Calculated properties

Al2Ga2P3As (Amm2) was studied in PBE (remark: doubtful: it includes the strain energy of another functional's geometry), where its mixing enthalpy with respect to Amm2 Ga₄P₃As and Amm2 Al₄P₃As equals 3.257 meV atom⁻¹.
ordered Al₀.₇₅Ga₀.₂₅P₀.₇₅As₀.₂₅ (Amm2) was studied in r2SCAN (remark: doubtful: it includes the strain energy of another functional's geometry), where its mixing enthalpy with respect to Amm2 Ga₄P₃As and Amm2 Al₄P₃As equals -1.932 meV atom⁻¹.